compound & system & theory & remark & result \\
\hline
thermal ALD of TiSi2 on Si-terminated C49-TiSi2(021) (axes a < c < b) from Ti(N(CH3)2)2Cl2, then SiH2Cl2 & doses: 10 Pa for 2 s then 100 Pa for 10 s, with 5 s purges & a mean-field microkinetic model on r2SCAN+rVV10//rev-vdW-DF2 (worse than guessing on published processes) & this model missed its lab check; growth from the precursor alone may be false; the model has no sink for the precursor's carbon, so any that stays limits growth; some by-products' volatility is assumed; no growth of TiSi2, with solid C favoured; that may be false, as this functional puts deposition too far uphill & net Si growth per cycle (200 °C) 0.00 atoms/nm²; net Ti growth per cycle (200 °C) 0.00 atoms/nm² \\
thermally activated (plasma-free) ALD of Ti$_5$Si$_3$ on Ti$_5$Si$_3$(0001) exposing both Si and Ti, half-cycles in the order Ti(CH$_3$)Cl$_3$, SiH$_2$Cl$_2$ & doses: 10 Pa for 2 s then 100 Pa for 10 s, with 5 s purges & a mean-field microkinetic model on r2SCAN+rVV10//rev-vdW-DF2 (worse than guessing on published processes) & this model missed its lab check; growth from the precursor alone may be false; the model has no sink for the precursor's carbon, so any that stays limits growth; some by-products' volatility is assumed; saturation is unsure, as dense layers rebuild the surface; no growth of Ti5Si3, with solid C favoured; that may be false, as this functional puts deposition too far uphill & net Si growth per cycle (300 °C) 0.00 atoms/nm²; net Ti growth per cycle (300 °C) 0.00 atoms/nm² \\
thermal ALD of TiSi on Si-terminated TiSi(210) (axes b < c < a) from TiBr4, then SiH3N(CH3)2 & doses: 10 Pa for 2 s then 100 Pa for 10 s, with 5 s purges & a mean-field microkinetic model on RPBE//rev-vdW-DF2 (worse than guessing on published processes) & this model missed its lab check; some by-products' volatility is assumed; saturation is unsure, as dense layers rebuild the surface; no growth of TiSi; that may be false, as this functional puts deposition too far uphill & net Si growth per cycle (100 °C) 0.00 atoms/nm²; net Ti growth per cycle (100 °C) 0.00 atoms/nm²; net Si growth per cycle (200 °C) 0.00 atoms/nm²; net Ti growth per cycle (200 °C) 0.00 atoms/nm²; net Si growth per cycle (300 °C) 0.00 atoms/nm²; net Ti growth per cycle (300 °C) 0.00 atoms/nm² \\
thermal ALD cycle Ni(CH$_2$CHCH$_2$)$_2$ → purge → SiCl$_4$ → purge → H$_2$ → purge for NiSi$_2$ on the Si-terminated (111) surface of NiSi$_2$ & doses: 10 Pa for 2 s then 100 Pa for 10 s then 100 Pa for 10 s, with 5 s purges & a mean-field microkinetic model on optB88-vdW//rev-vdW-DF2 (worse than guessing on published processes) & this model missed its lab check; growth from the precursor alone may be false; the model has no sink for the precursor's carbon, so any that stays limits growth; saturation is unsure, as dense layers rebuild the surface; self-limited growth, off the film's composition; growth that counts as self-limited may still rise with the dose & net Si growth per cycle (300 °C) 0.019 atoms/nm² \\
WSi$_2$ film grown by thermal ALD from sequential WCl$_6$ and SiH$_2$Cl$_2$ exposures, in that order, on Si-terminated tetragonal-phase WSi$_2$(112) & doses: 10 Pa for 2 s then 100 Pa for 10 s, with 5 s purges & a mean-field microkinetic model on rev-vdW-DF2 (worse than guessing on published processes) & this model missed its lab check; some by-products' volatility is assumed; whether it grows is reversed if a metal atom can join or leave the film with one halogen; saturation is unsure, as dense layers rebuild the surface; no growth of WSi2; that may be false, as this functional puts deposition too far uphill & net Si growth per cycle (300 °C) -0.0099 atoms/nm² \\
thermal ALD of RhSi on Si-terminated MnP-type RhSi(011) (axes b < a < c) from RhCl3, then Si2H6 & doses: 10 Pa for 2 s then 100 Pa for 10 s, with 5 s purges & a mean-field microkinetic model on optB88-vdW//rev-vdW-DF2 (worse than guessing on published processes) & this model missed its lab check; growth from the precursor alone may be false; some by-products' volatility is assumed; saturation is unsure, as dense layers rebuild the surface; self-limited growth, off the film's composition & net Si growth per cycle (100 °C) 0.13 atoms/nm² \\